Calculated properties

Rb₂W₃O₉(TeO₃) (space group P31c), neutral oxygen vacancy (VO), O-rich growth conditions, 6c site at fractional coordinates (0.13, 0.26, 0.88) by r2SCAN → unrelaxed formation energy 3.81 eV, change of net moment 0.0 μB
rock-salt YSb (space group Fm-3m), neutral Sb vacancy, Sb-rich by r2SCAN+rVV10 → unrelaxed formation energy 3.60 eV
Ir₂Al₉ (space group P2₁/c), neutral aluminum vacancy (VAl), under Al-rich growth conditions, 2a site at x = 0, y = 0, z = 0 by r2SCAN → unrelaxed formation energy 1.99 eV, change of net moment 0.0 μB
Mn₂CoGa (space group Imm2), neutral gallium vacancy (VGa), Ga-rich conditions by r2SCAN (remark: ends as Co on Ga's site beside a vacancy of Co) → unrelaxed formation energy 2.51 eV, change of net moment 2.5 μB
Ca₂CuO₃ (space group Immm), neutral oxygen vacancy (VO), 2d site (0.5, 0, 0.5), under O-rich conditions by r2SCAN → unrelaxed formation energy 3.59 eV, change of net moment 0.0 μB
Sc7BCl12 (space group R3), neutral B vacancy, B-rich by r2SCAN → unrelaxed formation energy 2.98 eV, change of net moment 3 μB
α-KErW₂O₈, neutral oxygen vacancy (VO), 8f position, fractional coordinates 0.02, 0.39, 0.97, oxygen-rich environment by r2SCAN → unrelaxed formation energy 5.91 eV, change of net moment without 4f moments 0.0 μB
ferroelectric LiTaO₃ (space group R3c), neutral oxygen vacancy (VO), O-rich conditions by r2SCAN → unrelaxed formation energy 7.08 eV, change of net moment 0.0 μB
Cu₂ZrTe₃ (space group C2/m), neutral zirconium vacancy (VZr), Zr-rich conditions by r2SCAN+rVV10 → unrelaxed formation energy 4.70 eV
ScRuP (space group P6̄2m), neutral scandium vacancy (VSc), Sc-rich conditions by r2SCAN → unrelaxed formation energy 3.79 eV, change of net moment 0.0 μB
SrHgPb (space group P6₃mc), neutral strontium vacancy (VSr), Sr-rich conditions by r2SCAN → unrelaxed formation energy 2.37 eV
Ta₂S (space group Pbcm), neutral tantalum vacancy (VTa), in the tantalum-rich limit, 8e position at fractional coordinates 0.1, 0.6, 0.59 by r2SCAN → unrelaxed formation energy 2.84 eV, change of net moment 0.0 μB
antiperovskite Mn₃ZnN (space group Pm3̄m), neutral manganese vacancy (VMn), Mn-rich conditions by r2SCAN → unrelaxed formation energy 1.09 eV, change of net moment 3.9 μB
Cd₂OS (space group I4̄2d), neutral oxygen vacancy (VO), O-rich conditions by r2SCAN → unrelaxed formation energy 3.31 eV, change of net moment 0.0 μB
BaErCuS3 (space group Cmcm), neutral Er vacancy, Er-rich by r2SCAN → unrelaxed formation energy 8.97 eV
BaAgP₃O₉ (space group P2₁2₁2₁), neutral silver vacancy (VAg), Ag-rich conditions by r2SCAN → unrelaxed formation energy 1.42 eV
CdI2-type PdTe₂, neutral tellurium vacancy (VTe), Te-rich conditions by r2SCAN+rVV10 → unrelaxed formation energy 1.62 eV, change of net moment 0.0 μB
Zr₄Ni₂N (space group Fd3̄m), neutral nickel vacancy (VNi), Ni-rich conditions by r2SCAN → unrelaxed formation energy 2.25 eV
inverse spinel Mg₂SnO₄ (space group Imma), neutral oxygen vacancy (VO), Wyckoff position 8h (0, 0.02, 0.24), in the O-rich limit by r2SCAN → unrelaxed formation energy 5.74 eV, change of net moment 0.0 μB
Ca₂NiN₂ (space group I4/mmm), neutral nickel vacancy (VNi), Ni-rich conditions by r2SCAN → unrelaxed formation energy 3.68 eV
MgHg2Se2S (space group Cmc21), neutral S vacancy, S-rich by r2SCAN+rVV10 → unrelaxed formation energy 3.50 eV, change of net moment 0.0 μB
rutile TaO₂, neutral tantalum vacancy (VTa), Ta-rich conditions by r2SCAN (remark: Another defect let the crystal relax to a form that is 11 meV per atom lower, so the crystal is unstable at 0 K, and these numbers are for the undistorted form) → unrelaxed formation energy 4.41 eV, change of net moment 0.0 μB
Ba₂Si₃O₈ (space group P2₁/c), neutral barium vacancy (VBa), in the barium-rich limit, 4e position at fractional coordinates 0.08, 0.23, 0.11 by r2SCAN → unrelaxed formation energy 11.72 eV, change of net moment 2 μB
Li₄LaAg₅ (space group P4/mmm), neutral lanthanum vacancy (VLa), La-rich conditions by r2SCAN (remark: Another defect let the crystal relax to a form that is 5 meV per atom lower, so the crystal may be unstable, though in a metal so small a gain may come from the sampling of k-points) → unrelaxed formation energy 1.40 eV
NiPS₃ (space group C2/m), neutral phosphorus vacancy (VP), P-rich conditions by r2SCAN+rVV10 → unrelaxed formation energy 5.76 eV, change of net moment 3 μB
AgZn2AlTe4 (space group I-42m), neutral Al vacancy, Al-rich by r2SCAN+rVV10 → unrelaxed formation energy 3.77 eV, change of net moment 1.1 μB
Y2Cr2C3 (space group C2/m), neutral C vacancy, site 2a at 0 0 0, C-rich by r2SCAN → unrelaxed formation energy 1.91 eV, change of net moment 5.8 μB
Rb2CuVS4 (space group Fddd), neutral V vacancy, V-rich by r2SCAN+rVV10 → unrelaxed formation energy 8.49 eV, change of net moment 1 μB
Tm2Pd2In (space group P4/mbm), neutral In vacancy, In-rich by r2SCAN (remark: ends as Pd on In's site beside a vacancy of Pd) → unrelaxed formation energy 2.42 eV, change of net moment without 4f moments 0.0 μB
CeB₂C₂ (space group P4/mbm), neutral carbon vacancy (VC), C-rich conditions by r2SCAN → unrelaxed formation energy 4.00 eV, change of net moment 0.0 μB
cinnabar (HgS) (space group P3221), neutral S vacancy, S-rich by r2SCAN+rVV10 → unrelaxed formation energy 2.57 eV, change of net moment 0.0 μB
Ba5Pt2O9 (space group P321), neutral O vacancy, site 6g at 0.18 0.49 0.47, O-rich by r2SCAN → unrelaxed formation energy 3.74 eV, change of net moment 0.0 μB